Formula & Space group & experimental value & Functional & Result \\
\hline
CuHg2AlSe4 & I-42m & - & HSE06 hybrid DFT & calculated minimum vertical gap between the valence and conduction bands 0.87 eV; calculated SOC-corrected band gap 0.78 eV \\
CdSiP2 chalcopyrite & - & smallest direct gap 2.71 eV (300 K, reflectance spectra) & r²SCAN+rVV10 & calculated minimum vertical gap between the valence and conduction bands 1.53 eV \\
Ba2PI & R-3m, no. 166 & density 4.48 g/cm³ (anti-α-NaFeO2 type) & HSEsol & calculated minimum vertical gap between the valence and conduction bands 1.83 eV; ρ_calc 4.59 g cm⁻³; formation energy with respect to competing phases -81 meV/atom \\
Ba3In2Sb4 & Pnnm, no. 58 & - & HSE06 hybrid DFT & calculated minimum vertical gap between the valence and conduction bands 0.47 eV \\